DFT results

a Σ3(111) Fe boundary containing both Ta and Ti solutes was studied in our DFT code (PBE), where its segregation energy equals -0.635 eV per solute and its boundary expansion equals 1.40 Å.

a Σ3(111) Fe boundary containing both B and W solutes was studied in VASP (PBEsol), where its segregation energy equals -1.19 eV per solute, its embrittling potency equals -0.548 eV per solute and its boundary expansion equals 0.947 Å.

the Σ5(310) symmetric tilt grain boundary of Cu doped with Hf was studied in our DFT code (PBE), where its segregation energy equals -1.47 eV per solute, its embrittling potency equals -1.34 eV per solute, its segregation energy of the least bound solute equals -1.47 eV and its boundary expansion equals 1.10 Å.

Ru Σ7(21-30) with two B was studied in DFT-PBE, where its segregation energy equals -1.92 eV per solute, its embrittling potency equals -0.201 eV per solute, its segregation energy of the least bound solute equals -1.82 eV and its boundary expansion equals 0.435 Å.